DFT results

Br2ICl in C2/m, monoclinic; rVV10; average bond length from Cl to its 2 closest atoms: 2.567 angstrom; average bond length from I to its 2 closest atoms: 2.726 angstrom
Ca2In2I3Cl3 in Cm, monoclinic; r2SCAN; average bond length from Cl to its 2 closest atoms: 2.766 angstrom; average bond length from I to its 2 closest atoms: 3.134 angstrom
Rb3ICl2F6 in C2/m; PBEsol; average bond length from Cl to its 2 closest atoms: 1.872 angstrom; average bond length from I to its 2 closest atoms: 2.101 angstrom